First-principles data

formula & system & method & remark & activation barrier relative to the adsorbed state [eV] & transition-state energy relative to the separated reactants [eV] & E$_{rev}$‡, largest minimum-to-saddle rise [eV] & overall barrier height, largest energy difference between any state and a later, higher one, counting desorption [eV] \\
\hline
hydroxylated (101) surface of α-cristobalite SiO$_{2}$, 4.9 OH nm⁻², all single silanols & reaction O-H* + SbCl3 → O-SbCl2* + HCl (first ligand exchange), slab model with a 1.63 nm² lateral cell & ωB97M-V//r²SCAN+rVV10 with a CCSD(T) cluster correction & r2SCAN+rVV10 missed its lab check on barriers & 0.67 & 0.00 & 0.23 & 0.75 \\